Computed values

A molybdenum substitutional on niobium (site 2 of 3) in TaNb$_3$N$_4$ (space group Amm2, no. 38) (1 in 9) was studied in r2SCAN, where its lattice parameter a equals 2.943 Å, its length of lattice vector b equals 5.742 Å, its c-axis length equals 10.19 Å, its average distance from the impurity site to the 6 nearest atoms equals 2.216 Å and its relative change in volume per atom equals -0.687 %.
Within rVV10, N substituting for O in TeOF2 (space group Pca21) (25% N) is found to have a lattice parameter a of 5.825 Å, a length of lattice vector b of 7.784 Å, a c-axis length of 5.615 Å, an average distance from the dopant atom to the nearest neighboring atom of 2.032 Å and a relative change in volume per atom of -2.156 %.